compound, symmetry, case, functional, remark, formation energy E_f [eV]
Pt12AgZn3, "P4/mmm, #123", "neutral Ag-on-Pt antisite (AgPt) (site 3 of 5), relative to the pure elements, supercell of 32 atoms", DFT (PBEsol), -, 0.5
WPd2Ag, P4/mmm, "neutral Ag vacancy, 32-atom cell, from the pure elements", PET-MAD-S 1.6 (machine-learned potential), -, 1.2
Au5Ag2Cu, "C2/m, #12", "neutral vacancy on the Au sublattice (VAu) (next to 8 Au and 4 Cu), relative to the pure elements, supercell of 32 atoms", DFT (r2SCAN), -, 0.6
In5N2PAs2, "Cm, #8", "neutral vacancy on the As sublattice (VAs) (site 1 of 2), relative to the pure elements, supercell of 30 atoms", hybrid DFT (HSE06), doubtful: it includes the strain energy of another functional's geometry, 1.0
HfTa2Pt2S10, "P-1, #2", "neutral Pt interstitial (Pt_i), relative to the pure elements, supercell of 30 atoms", r2SCAN+D3(BJ)+SOC, doubtful: it includes the strain energy of another functional's geometry, 1.0
Tl2PbZrS4, C2/c, "neutral Tl-on-Zr antisite, 32-atom cell, from the pure elements", MACE-MPA-0 (machine-learned potential), -, 4.7
Hf2Zr2Al3, Cmmm, "neutral Al vacancy, 28-atom cell, from the pure elements", DFT (PBEsol), -, 2.9
Ni6Zn2Ge, "P-62m, #189", "neutral vacancy on the Ni sublattice (VNi) (13-fold site), relative to the pure elements, supercell of 27 atoms", r2SCAN+rVV10, doubtful: it includes the strain energy of another functional's geometry, 1.3